With r²SCAN+U, we obtain for Mg 2p3/2 core electrons in MgInMoO4 in Imma an electron binding energy with the valence band edge E_v taken as zero of 50.47 eV.
With DFT (r2SCAN), we obtain for the Ga 2p core level of InGa3O6 in P-1 (reference: gallium, in space group 64) an electron binding energy with the valence band edge E_v taken as zero of 1115.35 eV, a core-electron binding energy shift (ΔCEBE) of -1.05 eV, an initial-state component of the XPS chemical shift of -3.22 eV and a final-state contribution to the core-level shift of 2.18 eV.
Calculations on Mg 2p3/2 core electrons in clinopyroxene MgGeO3 with hybrid DFT (HSE06) yield an electron binding energy with the valence band edge E_v taken as zero of 47.03 eV.
With DFT (r2SCAN), we obtain for Mo 3d core electrons in La2MoO6 in I41/acd (reference: molybdenum, in space group 229) an electron binding energy with the valence band edge E_v taken as zero of 230.32 eV, a core-electron binding energy shift (ΔCEBE) of 2.42 eV, an initial-state component of the XPS chemical shift of 0.68 eV and a final-state contribution to the core-level shift of 1.74 eV.